Simulation summary

Ba3RaF8 (barium radium fluoride) (Pm-3m, #221) by r2SCAN+D3(BJ) → conduction-band effective mass 0.50 mₑ
Sb6SSe3Te5 (Cm) by r2SCAN+D4 → conduction-band effective mass 0.18 mₑ